When the magnesium-tin pair (Mg(Zn)–Sn(Zn)) in zincite (ZnO) (q = +2) is calculated with DFT-r2SCAN, the Zn Bader charge (one atom, 3.6 Å from the defect center) is 1.28 e, the Zn Bader charge (one atom, 3.9 Å from the defect center) is 1.27 e, the q_Bader(Zn) averaged over 2 atoms 4.3 Å from the defect center is 1.28 e, the O Bader charge (one atom, 4.5 Å from the defect center) is -1.28 e and the q_Bader(Zn) averaged over 2 atoms 4.6 Å from the defect center is 1.27 e.
We ran r2SCAN on r2SCAN+rVV10 geometries on a surface Zn atom (bonded to 3 O, and to F of the adsorbate; 1.2 Å below the adsorbate-free surface's top heavy atom) beside reacted MoF6 (turned into F6MoO (with O from the slab, on In and Zn)) on OH-terminated amorphous InGaZnO4 (6.9 OH nm⁻²) (adsorbate coverage of 0.86 per nm²) (remark: one small patch, and a learned potential made the glass; the surface is metastable, as it has a lower form; other products may be lower) and found that its net Bader charge of the zinc atom in the ground state is 1.34 e and its Q_Bader of Zn (final state, incl. core-hole charge) is 1.94 e.